Simulation summary

- low-cristobalite SiO<sub>2</sub> (101) facet terminated by single silanols at 4.9/nm², C atom (in C10H28GeO2SbSi2; bonded to 3 H and C; one of 2 alike) of the adsorbed product of the step O-Ge(OEt)3* + Sb(SiMe3)3 → O-Ge(OEt)2(Sb(SiMe3)2)* + SiMe3(OEt) (earlier: Ge(OEt)4 binds at O-H and loses OEt as EtOH), coverage 0.61 per nm²: r2SCAN on r2SCAN+rVV10 geometries (remark: the product may have lower forms) ground-state partial charge on C from Bader analysis 0.04 e, full span of initial-state C 1s XPS shifts within the set of like atoms (highest − lowest) 0.19 eV
- bare Ti(0001), C atom (in C2H5S; bonded to 3 H and C) of reacted EtSH (split into C2H5S (on Ti) and H (on Ti)), coverage 0.84 per nm²: r2SCAN on r2SCAN+rVV10 geometries (remark: other products may be lower) ground-state partial charge on C from Bader analysis -0.03 e, final-state Bader charge of C, including the core-hole charge -1.14 e, adsorbate's uptake of Bader electrons in response to core ionisation (overstates the charge transfer) 0.48
- pristine W(110), C atom (bonded to 3 H and Al, and to W of the surface) of intact adsorbed AlMe2Cl, coverage 0.88 per nm²: r2SCAN on r2SCAN+rVV10 geometries (remark: at best metastable, as a reacted form is lower) ground-state partial charge on C from Bader analysis -0.80 e, final-state Bader charge of C, including the core-hole charge -1.42 e, adsorbate's uptake of Bader electrons in response to core ionisation (overstates the charge transfer) 0.75
- clean monoclinic HfO<sub>2</sub>(-111) slab, C atom (bonded to H, 2 C and Zr; one of 5 alike) of intact adsorbed ZrCp(NMe2)3, coverage 0.76 per nm²: r2SCAN on r2SCAN+rVV10 geometries ground-state partial charge on C from Bader analysis -0.19 e, final-state Bader charge of C, including the core-hole charge -1.28 e, adsorbate's uptake of Bader electrons in response to core ionisation (overstates the charge transfer) 0.17, full span of initial-state C 1s XPS shifts within the set of like atoms (highest − lowest) 0.10 eV
- bare (010) surface of NiSi (space group Pnma, b < a and b < c), C atom (bonded to 3 H and C; one of 3 alike) of intact adsorbed tBuNH2, coverage 0.89 per nm²: r2SCAN on r2SCAN+rVV10 geometries (remark: the thin slab distorts; the surface is metastable, as it has a lower form) ground-state partial charge on C from Bader analysis 0.03 e, final-state Bader charge of C, including the core-hole charge -1.11 e, adsorbate's uptake of Bader electrons in response to core ionisation (overstates the charge transfer) 0.34, full span of initial-state C 1s XPS shifts within the set of like atoms (highest − lowest) 0.24 eV
- pristine Rh(111), C atom (in C4H10NSi; bonded to 3 H and C; one of 2 alike) of reacted SiH3(NEt2) (split into C4H10NSi (on Rh) and 3 × H (on Rh)), coverage 1.01 per nm²: r2SCAN on r2SCAN+rVV10 geometries (remark: other products may be lower; the hole is probably overscreened in this small cell; a charge-transfer final state, so the main line may lie higher) final-state Bader charge of C, including the core-hole charge -1.10 e, adsorbate's uptake of Bader electrons in response to core ionisation (overstates the charge transfer) 0.46
- pristine Al(111), C atom (bonded to 3 H and C; one of 4 alike) of intact adsorbed Si(OEt)4, coverage 0.91 per nm²: r2SCAN on r2SCAN+rVV10 geometries ground-state partial charge on C from Bader analysis 0.00 e, full span of initial-state C 1s XPS shifts within the set of like atoms (highest − lowest) 0.10 eV
- pristine Mo(110), C atom (bonded to 2 H, N and C; C-N 1.46 Å, C-C 1.53 Å; one of 2 alike) of intact adsorbed Hf(NEt2)4, coverage 0.65 per nm²: r2SCAN on r2SCAN+rVV10 geometries (remark: the hole is probably overscreened in this small cell; a charge-transfer final state, so the main line may lie higher) final-state Bader charge of C, including the core-hole charge -0.71 e, adsorbate's uptake of Bader electrons in response to core ionisation (overstates the charge transfer) 0.63